- aqueous [Ce(C2H5NO2)2(OH)2(H2O)4]²⁺, dodecahedral, singlet, ligand bound by 2 carboxyl O, protonated at amine N ×2; ligand, in any protonation state: glycinate: B3LYP-D4/C-PCM with no outer waters r(Ce–O_carboxyl) 2.414 Å, shortest Ce–OH bond length 2.113 Å, max. cerium–hydroxide bond length r(Ce–OH) 2.125 Å, shortest Ce–O_w bond distance 2.565 Å, longest Ce–OH2 bond length 2.716 Å